Simulation summary

Within DFT-HSE06, interstitial B in 4H-SiC (P63mc) (remark: a lower state may be missing; this method missed its lab check on levels) is found to have a spectral width of the emission at T = 300 K (e⁻ capture, initial q = +2) of 0.46 eV. The palladium interstitial (Pd_i) in rutile TiO2 was studied in DD-RSH-CAM (remark: a lower state may be missing; this method missed its lab check on levels), where its emission FWHM at 300 K for hole capture in charge state +3 equals 0.74 eV. A silicon atom occupying a phosphorus lattice site (SiP) in zincblende InP was studied in DFT-HSE06 (remark: not checked against measurements), where its spectral width of the emission at T = 300 K (e⁻ capture, initial q = 0) equals 0.24 eV. Al on Ta's site in B-Ta2O5 (C2/c) was studied in DD-RSH-CAM, where its spectral width of the emission at T = 300 K (e⁻ capture, initial q = -1) equals 0.88 eV. A chlorine atom occupying an oxygen lattice site (ClO) in YAG (Y3Al5O12) (Ia-3d) was studied in DD-RSH-CAM (remark: a lower state may be missing; a charge may not be stable; this method missed its lab check on levels), where its emission FWHM at 300 K for hole capture in charge state 0 equals 0.66 eV. A molybdenum atom occupying a boron lattice site (MoB) in cubic BN (F-43m) was studied in DD-RSH-CAM, where its emission FWHM at 300 K for hole capture in charge state 0 equals 0.57 eV. Fe on In's site in InAl7N8 (Cm) (an ordered alloy) was studied in DD-RSH-CAM (remark: this method missed its lab check on levels), where its emission FWHM at 300 K for hole capture in charge state -1 equals 0.64 eV. Within DD-RSH-CAM, a niobium atom occupying a gallium lattice site (NbGa) in zincblende GaAs is found to have a spectral width of the emission at T = 300 K (e⁻ capture, initial q = +1) of 0.20 eV. Within DFT-HSE06, a tin atom occupying an antimony lattice site (SnSb) in B3 AlSb (remark: may be too deep; a lower state may be missing; not checked against measurements) is found to have a spectral width of the emission at T = 300 K (e⁻ capture, initial q = 0) of 0.25 eV. Within DFT-HSE06, interstitial Li in Dy2O3 (Ia-3) (remark: a lower state may be missing; the carriers may be the host's own; this method missed its lab check on levels) is found to have an emission FWHM at 300 K for hole capture in charge state 0 of 0.65 eV. Within DFT-HSE06, cobalt on a lattice site (CoSi) in diamond cubic Si (Fd-3m) (remark: this method missed its lab check on levels) is found to have an emission FWHM at 300 K for hole capture in charge state -1 of 0.22 eV. A gold atom occupying a hafnium lattice site (AuHf) in ferroelectric orthorhombic HfO2 was studied in DFT-HSE06, where its emission FWHM at 300 K for hole capture in charge state -2 equals 0.71 eV. Within DFT-HSE06, a niobium atom occupying a hafnium lattice site (NbHf) in 1T-HfS2 (P-3m1) (remark: this method missed its lab check on levels) is found to have an emission FWHM at 300 K for hole capture in charge state 0 of 0.33 eV. Within DD-RSH-CAM, an antimony atom occupying a titanium lattice site (SbTi) in cubic SrTiO3 (remark: this method missed its lab check on levels) is found to have an emission FWHM at 300 K for hole capture in charge state 0 of 0.74 eV. Within DFT-HSE06, the potassium interstitial (K_i) in C-type Y2O3 (remark: the carriers may be the host's own; a lower state may be missing; this method missed its lab check on levels) is found to have an emission FWHM at 300 K for hole capture in charge state 0 of 0.68 eV. Within DFT-HSE06, a ruthenium atom occupying a gallium lattice site (RuGa) in monoclinic GaAl7N8 (Cm) (ordered phase of the alloy) is found to have an emission FWHM at 300 K for hole capture in charge state 0 of 0.60 eV. The titanium interstitial (Ti_i) in triclinic HfZrO4 (P-1) (ordered phase of the alloy) was studied in DFT-HSE06 (remark: a lower state may be missing; this method missed its lab check on levels), where its spectral width of the emission at T = 300 K (e⁻ capture, initial q = +4) equals 0.76 eV. Interstitial Cu in rutile SnO2 (P42/mnm) was studied in DD-RSH-CAM (remark: a lower state may be missing; the carriers may be the host's own; a charge may not be stable; this method missed its lab check on levels), where its spectral width of the emission at T = 300 K (e⁻ capture, initial q = +3) equals 0.73 eV. Within DD-RSH-CAM, Na on Ga's site in β-Ga2O3 (C2/m) (on the 4i site with 6 O neighbours at a mean 1.99 Å) is found to have a spectral width of the emission at T = 300 K (e⁻ capture, initial q = -1) of 0.74 eV. Within DFT-HSE06, Ce on Zn's site in ZnInGaO4 (R3m) (remark: not checked against measurements) is found to have an emission FWHM at 300 K for hole capture in charge state +1 of 0.69 eV. Within DD-RSH-CAM, a nitrogen atom occupying a selenium lattice site (NSe) in cristobalite-like GeSe2 (I-42d) (remark: a lower state may be missing; this method missed its lab check on levels) is found to have a spectral width of the emission at T = 300 K (e⁻ capture, initial q = 0) of 0.44 eV. Within DFT-HSE06, Ba on Ge's site in GeSi3 (P-4m2) (an ordered alloy) (remark: this method missed its lab check on levels) is found to have an emission FWHM at 300 K for hole capture in charge state -1 of 0.17 eV. Within DFT-HSE06, a carbon atom occupying a nitrogen lattice site (CN) in monoclinic ScAl7N8 (Cm) (ordered alloy, site 4b, coordination 3 Al + 1 Sc, mean host bond length 1.91 Å) (remark: not checked against measurements) is found to have a spectral width of the emission at T = 300 K (e⁻ capture, initial q = 0) of 0.59 eV. Sc on Si's site in Si2ON2 (Cmc21) was studied in DD-RSH-CAM (remark: a lower state may be missing; this method missed its lab check on levels), where its spectral width of the emission at T = 300 K (e⁻ capture, initial q = 0) equals 0.83 eV.